DFT results

| crystal | symmetry | system | method | remark | result |
|---|---|---|---|---|---|
| Ba₂InOSr | #123 | rubidium-on-barium substitution (Rb_Ba), 1 in 12 | mBEEF | - | density of states within about 0.4 eV of the Fermi level 0.624 states/eV per atom |
| CN₂NbZr₂ | #164 | silicon-on-carbon substitution (Si_C), 11.1% Si | HSEsol | - | density of states within about 0.4 eV of the Fermi level 0.253 states/eV per atom |
| CNO₂Sc₄ | #139 | zirconium-on-scandium substitution (Zr_Sc) (next to 1 C, 1 N and 4 O), 1 in 16 | HSE06 | - | density of states within about 0.4 eV of the Fermi level 0.169 states/eV per atom |
| CoPd2Ni5 | R3m | Li substituting for Ni (site 3 of 5), 5% Li | r2SCAN | - | density of states within about 0.4 eV of the Fermi level 1.036 states/eV per atom; spin polarisation near the Fermi level -72.97 %; net spin moment of the cell 24.13 μB; largest spin moment on one atom 2.072 μB |
| Ge₆Ta₃V₇ | #189 | - | rMS-RPBEl | - | density of states within about 0.4 eV of the Fermi level 0.642 states/eV per atom |
| Ta2AlC MAX phase | P63/mmc | Sb substituting for Ta, 1 in 16 | vdW-DF3-opt1 | - | density of states within about 0.4 eV of the Fermi level 0.359 states/eV per atom |
| C₅MoTiZr₃ | #8 | neutral oxygen interstitial defect (Oᵢ), 30-atom cell | PBEsol | doubtful: the cells may differ in a second way, such as a distortion that only some of them made, so their differences needn't come from the stated change | density of states within about 0.4 eV of the Fermi level 0.216 states/eV per atom |
| A15 triniobium aluminide | #223 | lithium-on-aluminum substitution (Li_Al), 6.25% Li | HSE06 | doubtful: the cells may differ in a second way, such as a distortion that only some of them made, so their differences needn't come from the stated change | density of states within about 0.4 eV of the Fermi level 0.899 states/eV per atom |
| PtAu2Zn | P4mm | - | r2SCAN | - | density of states within about 0.4 eV of the Fermi level 0.290 states/eV per atom |
| F₆OsRb₂ | #164 | - | LDA | - | density of states within about 0.4 eV of the Fermi level 0.466 states/eV per atom; spin polarisation near the Fermi level -96.74 %; largest spin moment on one atom 1.401 μB |
| HfN₇Ti₄Zr₂ | #160 | oxygen-on-nitrogen substitution (O_N) (site 4 of 7), 14.3% O | PBEsol | - | density of states within about 0.4 eV of the Fermi level 0.407 states/eV per atom |
| HfNbS₁₀Zr₃ | #156 | - | rev-vdW-DF2 | - | density of states within about 0.4 eV of the Fermi level 0.221 states/eV per atom |
| Sn₂Sr₃Zn₂ | #71 | neutral strontium vacancy (V_Sr) (12-fold site), 35-atom cell | r2SCAN+SOC | - | density of states within about 0.4 eV of the Fermi level 0.485 states/eV per atom |
| tetragonal diplatinum silicide | - | silver-on-platinum substitution (Ag_Pt), 1 in 16 | HSE06 | - | density of states within about 0.4 eV of the Fermi level 0.206 states/eV per atom |
| BiPd₆Zr | #123 | - | vdW-DF-cx | - | density of states within about 0.4 eV of the Fermi level 0.439 states/eV per atom |
| Au₄Ca₃Zn₇ | #2 | neutral gold vacancy (V_Au) (5-fold site), 28-atom cell | r2SCAN | - | density of states within about 0.4 eV of the Fermi level 0.398 states/eV per atom |